{"compound": "MnCaSO2", "space_group": "#123", "system": "at 2 GPa", "method": "LDA", "lattice constant a [Å]": 3.692, "lattice constant c [Å]": 4.599, "density [g/cm³]": 4.215, "mean distance to the nearest neighbour [Å]": 2.089, "shortest distance from Mn to its first shell of neighbours [Å]": 1.846, "longest distance from Mn to its first shell of neighbours [Å]": 1.846}